* the transition state of the gas-phase protolysis Ni(CH2CHCH2)Cp + CH3C(O)OH → Ni(CH2CHCH2)(CH3C(O)O) + CpH, singlet path: ωB97X-D3(BJ) Ni-C distance (breaking bond) 2.19 Å, Ni-C Mayer bond order (breaking bond) 0.84, H-O distance (breaking bond) 1.24 Å, H-O Mayer bond order (breaking bond) 0.44, Ni-O distance (forming bond) 1.94 Å, Ni-O Mayer bond order (forming bond) 0.47
* product complex of the gas-phase silylation NiCp(NO) + SiH4 → Ni(SiH3)(NO) + CpH, calculated as a singlet: ωB97X-D3(BJ) (remark: spin-contaminated) Ni-C distance (bond that the reaction breaks) 2.08 Å, Ni-C Mayer bond order (bond that the reaction breaks) 1.49, H-Si distance (bond that the reaction breaks) 2.66 Å, H-Si Mayer bond order (bond that the reaction breaks) 0.00, Ni-Si distance (bond that the reaction forms) 2.29 Å, Ni-Si Mayer bond order (bond that the reaction forms) 0.64